Simulation summary

formula, method, nearest-neighbor Ni distance at the lowest-energy site [Å], "adsorption height at the most stable site, measured from the clean surface's topmost atom [Å]", Bader charge q in the most favorable site [e], magnitude of the adatom's Hirshfeld magnetic moment (spin only) at the lowest-energy site [μ_B], E_hcp − E_fcc [eV]
isolated Mg adatom on Ni(111), RPBE, 2.54, 2.06, 1.10, 0.03, -0.011